Compound, System, Method, Remark, Result
a-SiO2 slab with 4.1 surface OH per nm², "reaction O-[C3H9Si]* + ZrCp(NMe2)3 → O-Zr(C5H5)(NMe2)2* + [C3H9Si]NMe2 (ZrCp(NMe2)3 = (cyclopentadienyl)tris(dimethylamido)zirconium) at a full inhibitor layer of (dimethylamino)trimethylsilane (bound by SiMe3(NMe2) + H* → SiC3H9* + C2H7N; 2.8 per nm²), less one molecule per cell,, 1.45 nm² supercell", rev-vdW-DF2//r2SCAN+rVV10, not checked against measurements; one patch of a glass that a learned potential made; the slab has a lower form, reaction energy (from the separated reactants to the separated products) 0.26 eV
amorphous HfO2 with 6.7 OH per nm² on which Ru(chd)(CO)3 has adsorbed as Ru(chd)(CO)2* with release of CO, "reaction Ru(chd)(CO)2* + H2 → RuH(CO)2(chd·H)* (and then RuC8H10O2 leaves to the gas), 1.19 nm² supercell, gas pressure 10 Pa", transition-state theory on HSE06-D3(BJ)//r2SCAN+rVV10, not checked against measurements; a higher saddle may lie on the way; a lower path may exist; one patch of a glass that a learned potential made, log10 of the rate constant of the reaction from the adsorbed state in s⁻¹ (250 °C) 4.4
clean (100)-oriented TiN surface, "Co(CO)3(NO) adsorbed on a full inhibitor layer of aniline (bound by aniline → C6H6N* + ½ H2; 4.5 per nm²), 1.78 nm² supercell, gas pressure 10 Pa", transition-state theory on r2SCAN+rVV10, not checked against measurements; with estimated vibrations, "log10 of the equilibrium fractional coverage by the intact molecule, ignoring reactions (250 °C) -10.7"
clean W(110) surface, "tetrakis(dimethylamido)zirconium adsorbed on a full inhibitor layer of butanethiol (bound by BuSH → C4H9S* + ½ H2; 6.1 per nm²), less one molecule per cell,, 1.48 nm² supercell", r2SCAN+rVV10, the reference layer relaxed to a lower form, shortest distance from the molecule's N to an inhibitor's H 2.57 Å; height of the precursor's Zr above the undisturbed layer's top heavy atom 2.9 Å; net Bader charge of the adsorbed molecule 0.02 e